First-principles data

crystal & symmetry & functional & remark & result \\
\hline
osmium monosilicide & Pm-3m & DFT (r2SCAN) & not checked against measurements & bulk Sharvin conductance per unit area in the [100] direction at room temperature 0.434 ×10¹⁵ S/m² \\
TaN & Fm-3m & DFT (r2SCAN) & not checked against measurements & bulk Sharvin conductance per unit area in the [100] direction at room temperature 1.49 ×10¹⁵ S/m² \\
Cu2Al3 & P-3m1 & DFT (r2SCAN) & not checked against measurements & bulk Sharvin conductance per unit area in the [1-210] direction at room temperature 0.547 ×10¹⁵ S/m² \\
tantalum disilicide & P6_222 & DFT (r2SCAN) & not checked against measurements & bulk Sharvin conductance per unit area in the [11-2-3] direction at room temperature 0.375 ×10¹⁵ S/m² \\